First-principles data

- CuAg5 in No. 123: PBEsol+SOC electronic density of states near the Fermi level (within about 0.2 eV) 0.280 states/eV per atom
- Au2AgIn in I4/mmm: PET-OMat-S (machine-learned potential) (remark: without LO-TO splitting) highest phonon wavenumber at q = 0 (without LO–TO splitting) 127 cm^-1
- Al5GaP6 in No. 115: GW (G₀W₀@HSE06) calculated min. direct gap 2.478 eV
- Zn3STe2 in P3m1: HSE calculated band gap 1.37 eV